First-principles data

Within r2SCAN-D4//ωB97X-D3(BJ), gaseous AlCl2(iPr-amd) (name: dichloro(N,N'-diisopropylacetamidinato)aluminium) (remark: not checked against measurements) is found to have a first vertical ionization energy of 8.08 eV and an adiabatic ionization potential of 7.79 eV.
Within PBE0-D3(BJ)//ωB97X-D3(BJ), gaseous TeMe(NiPr2) (name: (diisopropylamido)(methyl)tellurium) (remark: not checked against measurements) is found to have a first vertical ionization energy of 7.46 eV, an AEA to a weakly bound anionic complex of fragments of 0.41 eV and a VDE (fragmented anion, loosely held together) of 1.95 eV.
gaseous TiEt4 (name: tetraethyltitanium) was studied in PBE0-D3(BJ)//ωB97X-D3(BJ) (remark: not checked against measurements), where its first vertical ionization energy equals 8.33 eV, its AIE (cation rearranges) equals 7.33 eV, its vertical electron affinity equals 0.12 eV, its adiabatic EA equals 0.62 eV and its negative-ion vertical detachment energy equals 0.90 eV.
gaseous CrO2(OiPr)2 (name: diisopropoxodioxochromium) was studied in ωB97M-V//ωB97X-D3(BJ) (remark: not checked against measurements; the double hybrid and the other functionals disagree), where its first vertical ionization energy equals 10.17 eV, its vertical electron affinity equals 2.02 eV, its adiabatic EA equals 2.84 eV and its negative-ion vertical detachment energy equals 3.68 eV.
gaseous SeH(NHtBu) (name: (tert-butylamido)hydridoselenium) was studied in r2SCAN-D4//ωB97X-D3(BJ) (remark: not checked against measurements), where its first vertical ionization energy equals 8.67 eV, its AEA to a weakly bound anionic complex of fragments equals 0.58 eV and its VDE (fragmented anion, loosely held together) equals 2.57 eV.
Within ωB97M-V//ωB97X-D3(BJ), gaseous PH(NEtMe)2 (name: bis(ethylmethylamino)phosphine) (remark: not checked against measurements) is found to have a first vertical ionization energy of 7.98 eV and an adiabatic ionization potential of 7.24 eV.
Within PBE0-D3(BJ)//ωB97X-D3(BJ), gaseous IrCp(CO)(NCMe) (name: (acetonitrile)(carbonyl)(cyclopentadienyl)iridium) (remark: not checked against measurements) is found to have a first vertical ionization energy of 7.40 eV, an AIE (cation rearranges) of 6.20 eV and a negative-ion vertical detachment energy of 2.18 eV.
gaseous Cr(OAc)3 (name: tris(acetato)chromium) was studied in r2SCAN-D4//ωB97X-D3(BJ) (remark: not checked against measurements), where its first vertical ionization energy equals 8.88 eV, its adiabatic ionization potential equals 8.25 eV, its adiabatic EA equals 0.91 eV and its negative-ion vertical detachment energy equals 2.74 eV.
Within ωB97M-V//ωB97X-D3(BJ), gaseous PCl2(hmds) (name: (bis(trimethylsilyl)amino)dichlorophosphine) (remark: not checked against measurements) is found to have a first vertical ionization energy of 9.10 eV, an adiabatic ionization potential of 8.21 eV, an adiabatic EA of 1.10 eV and a negative-ion vertical detachment energy of 3.38 eV.
gaseous PtCl2(cod) (name: dichloro(1,5-cyclooctadiene)platinum) was studied in PBE0-D3(BJ)//ωB97X-D3(BJ) (remark: not checked against measurements), where its first vertical ionization energy equals 8.72 eV, its adiabatic ionization potential equals 8.65 eV, its vertical electron affinity equals 0.39 eV, its adiabatic EA equals 1.15 eV and its negative-ion vertical detachment energy equals 1.90 eV.
Within r2SCAN-D4//ωB97X-D3(BJ), gaseous V(OH)(OEt)3 (name: triethoxo(hydroxo)vanadium) (remark: not checked against measurements) is found to have a first vertical ionization energy of 6.93 eV, an adiabatic ionization potential of 6.35 eV, a vertical electron affinity of 0.19 eV, an adiabatic EA of 0.90 eV and a negative-ion vertical detachment energy of 1.48 eV.
Within CCSD(T)//ωB97X-D3(BJ), gaseous GeHEt3 (name: triethylgermane) (remark: not checked against measurements) is found to have a first vertical ionization energy of 9.67 eV and an adiabatic ionization potential of 8.75 eV.